First-principles data

Crystal; Symmetry; System; Theory; Result
AlSiTe3; P-31m, no. 162; -; optB86b-vdW; magnetic moment per atom 0.00 μB per atom
W24Mo7Ge; Fm-3m, no. 225; -; r2SCAN; "mass per unit volume 16.94 g cm⁻³; decomposition energy (negative if stable) 53 meV per atom; atomization energy per atom 7.30 eV atom⁻¹; density of states at the Fermi energy 0.35 per eV per atom"
BaAg2Te2; Pnma, no. 62; neutral tellurium monovacancy (V_Te); r2SCAN+rVV10; net magnetic moment of the vacancy supercell relative to the pristine supercell 0.00 Bohr magnetons
ZrZn3 (221) surface; Pm-3m, no. 221; -; r2SCAN; work function Φ 3.94 eV
CrTeBr; Pmmn, no. 59; -; r2SCAN+rVV10; bulk elastic modulus 30 GPa
ordered Mg0.4Cd0.6S; I-4m2, no. 119; -; r2SCAN+rVV10; magnetic moment per atom 0.00 μB per atom
ordered PbZr0.2Ti0.8O3; Cmm2, no. 35; -; HSEsol; magnetic moment per atom 0.00 μB per atom
Nd3Ag4Sn4; Immm; (121) surface; r2SCAN; E_surf 0.95 J/m2
NiAu3O6; Cmmm; -; r2SCAN; magnetic moment per atom 0.00 μB per atom
Y6In2O; Fm-3m, no. 225; -; r2SCAN+rVV10; formation energy from the elements -1.01 eV atom⁻¹
Sr6CdHf(BO3)6; R-3; -; HSE06; calculated energy band gap 6.01 eV
SnS2; Fd-3m, no. 227; -; r2SCANh; magnetic moment per atom 0.00 μB per atom